[Ag(CN)2]- (solvent: water), linear, singlet, ligand bound by 2 C; ligand, in any protonation state: cyanide | ωB97M-V/SMD//B3LYP-D4 with no outer waters | Ag-C(ligand) bond order (Wiberg): 0.43